DFT results

DFT (r2SCAN) gives Ag3CrO4F in P-43m a 4d orbital population per Ag atom (occupied states) of 9.9, an Ag 4d-band center vs. VBM (occupied states) of -1.73 eV, a 3d orbital population per Cr atom (occupied states) of 3.9, a Cr 3d-band center vs. VBM (occupied states) of -4.89 eV, a 2p orbital population per O atom (occupied states) of 4.8 and an O 2p-band center vs. VBM (occupied states) of -3.90 eV.
r2SCAN+U+rVV10 gives rozenite (FeSO4·4H2O) an average partial charge on iron by Bader partitioning of 1.57 e, an average partial charge on hydrogen by Bader partitioning of 0.64 e, an average partial charge on sulfur by Bader partitioning of 4.07 e and an average partial charge on oxygen by Bader partitioning of -1.34 e.
r2SCAN+rVV10 predicts that SrZnAsCl in R-3m has a ΔE_hull of 50 meV/atom, an E_coh of 3.56 eV per atom and a D_calc of 4.37 g cm⁻³.
DFT (r2SCAN) gives MnGeO in Pmn21 a magnitude of e²qQ/h at the Ge site of 73.9 MHz, a max. NQR freq. (Ge) of 12.2 MHz, a zz component of the O electric-field-gradient tensor in its principal axis system of 4.49 ×10²¹ V/m², a ηQ(O) of 0.71, a magnitude of e²qQ/h at the O site of 2.78 MHz and a max. NQR freq. (O) of 0.771 MHz.
hybrid DFT (HSE06) gives BaCaCr2O8 in P-3m1 a calculated min. direct gap of 4.19 eV and a calculated band-gap energy (incl. SOC) of 4.19 eV.
DFT (r2SCAN) predicts that FrPtTl in C2/m has an intensity reflection coefficient at 450 nm of 42 %, an intensity reflection coefficient at 550 nm of 42 %, an intensity reflection coefficient at 633 nm of 43 % and an intensity reflection coefficient at 650 nm of 42 %.
DFT (r2SCAN) predicts that Hf2PdPt3 in Pmc21 has a zz component of the Pd electric-field-gradient tensor in its principal axis system of -6.61 ×10²¹ V/m², a ηQ(Pd) of 0.57, a magnitude of e²qQ/h at the Pd site of 105 MHz and a max. NQR freq. (Pd) of 30.0 MHz.
r2SCAN+rVV10 predicts that K2ZnI4 in P2_1 has a shortest Zn–I bond length of 2.61 Å and a shortest K–I bond length of 3.49 Å.